DFT results

At the PBEsol level, a Lu-for-Mg substitution in β-NaFeO2-type magnesium silicon nitride (on 1 of 8 sublattice sites) shows a total spin moment per cell of 0.926 μB and a highest spin moment of any atom of 0.147 μB.
According to r2SCAN, the (11-20) surface of Mg2SeTe (P3m1) (8.8 Å film) has an ionization potential (IP) of 6.20 eV.